Task: estimate the DFT-PBEsol result for WNbCN (Pm, no. 6) (-1% isotropic strain within the (001) plane).
Answer: volume 12 Å³/atom

Q: What does DFT-PBEsol give for Co13Mn3 (Cmm2, no. 35) (remark: doubtful)?
A: The volume is 10 Å³/atom.

Task: estimate the PET-MAD-S 1.6 (machine-learned potential) result for YScGa6 (P4/mmm).
Answer: volume 18 Å³/atom

Q: What does DD-RSH-CAM give for InCaI3 (R3m, no. 160)?
A: The calculated energy band gap is 5.1 eV.